First-principles data

CoNi13Ge2 (P-6m2, hexagonal) by r²SCAN → density of states within about 0.4 eV of the Fermi level 1.025 states/eV per atom, spin polarisation near the Fermi level -62.10 %, largest spin moment on one atom 2.118 μB
Sc2GaAl2N5 (R-3m, rhombohedral), Ge substitutional on Ga, 1/4 substitution by HSE06 → computed widest gap near the Fermi level 2.163 eV, computed gap between filled and empty levels 0.000 eV
Sr2NbN3(001) (C2/c, monoclinic), film thickness 6.2 Å by GGA-PBEsol → electron affinity 2.3 eV
B20 NiSi (P213), (001) surface, 4.5 Å film by r²SCAN → mean distance to the nearest neighbour 2.271 Å, distance between the film's outermost nuclei 2.818 Å, shortest distance between two atoms 2.254 Å
Sr2Cu3O5 (Cmmm), Rb substituting for Sr, 1 in 8 by HSE06 → density of states within about 0.4 eV of the Fermi level 0.209 states/eV per atom
Au3Al2 (Pnma, orthorhombic), Ag substitutional on Au (next to 6 Al and 4 Au), 1/24 substitution by HSE06 → density of states within about 0.4 eV of the Fermi level 0.196 states/eV per atom
ZrPtIn5 (P4/mmm, tetragonal) by r2SCAN+SOC → density of states within about 0.4 eV of the Fermi level 0.421 states/eV per atom
RbLiPbCl6 (P312, trigonal), neutral interstitial Kr, periodic cell with 27 atoms by GGA-PBEsol → computed widest gap near the Fermi level 4.012 eV, computed gap between filled and empty levels 1.695 eV
PbCdSnS3(11-20) (P3m1, trigonal), film thickness 4.0 Å by PBEsol+D3 (remark: doubtful: it includes the strain energy of another functional's geometry) → surface energy 0.4 J/m²
ScZn2(10-10) (P6_3/mmc, hexagonal), film thickness 13.5 Å by optPBE-vdW → density of states within about 0.2 eV of the Fermi level 0.956 states/eV per atom
L12 TiAl3 (Pm-3m), Cd substituting for Ti, 25% Cd by r²SCAN → lattice constant a 4.012 Å, mean distance from the doped site to its 12 nearest neighbours 2.875 Å, change in volume per atom 4.274 %
YPdAuIn(110) (F-43m, cubic), film thickness 4.8 Å by GGA-PBEsol (remark: doubtful) → density of states within about 0.2 eV of the Fermi level 0.623 states/eV per atom
Cd7S2Se3Te2 (Cm, monoclinic), Bi substitutional on Te (site 1 of 2), 1/6 substitution by r2SCAN+D3(BJ)-ATM+SOC (remark: doubtful: it includes the strain energy of another functional's geometry) → substitution energy 1.9 eV
RuRh2Co2Al5(010) (Cm, monoclinic), film thickness 6.2 Å by HSE06 (remark: doubtful: it includes the strain energy of another functional's geometry) → surface energy 2.5 J/m²
CuFeBr2I2 (C2, monoclinic), neutral interstitial He, periodic cell with 30 atoms by r²SCAN (remark: not the ground state) → net spin moment of the cell 25 μB, largest spin moment on one atom 3.695 μB
InAl8 (I4/mmm, tetragonal), neutral In on the Al site (next to 10 Al and 2 In), 27-atom simulation cell, Al-rich chemical potentials by GGA-PBEsol → formation energy 0.0 eV
In7GaP4As4 (Pmm2, orthorhombic) by MVS → computed widest gap near the Fermi level 1.549 eV, computed gap between filled and empty levels 1.549 eV
TiRhSi (Pnma, orthorhombic) by GGA-PBEsol → bulk modulus 204 GPa
Rh3CoNi3Al7 (P1, triclinic), neutral missing Ni atom (next to 8 Al, 2 Ni and 4 Rh), periodic cell with 28 atoms by r²SCAN → mean outward shift of the defect site's first shell of neighbours -0.021 Å, largest shift of a host atom 0.106 Å
InGaSSe (Cm, monoclinic), isolated sheet, 3 layers thick by r2SCAN+D3(BJ) → mean electron effective mass 0.38 electron masses
CuGeAsS(11-20) (R3m, rhombohedral), film thickness 5.7 Å by r²SCAN → surface energy 0.6 J/m²
LuPdAl (P31m, trigonal), Ni substitutional on Pd (6-fold site), 1/9 substitution by r2SCAN+rVV10 → substitution energy 0.7 eV
Ni2PTe2 (P6_3/mmc, hexagonal), isolated sheet, 3 layers thick by HSE06+D3(BJ) → work function 4.5 eV
MnFe2CoNi8 (P4/mmm, tetragonal), neutral missing Fe atom, periodic cell with 48 atoms by GAM → density of states within about 0.4 eV of the Fermi level 0.891 states/eV per atom, spin polarisation near the Fermi level -64.74 %, net spin moment of the cell 62.37 μB, largest spin moment on one atom 3.523 μB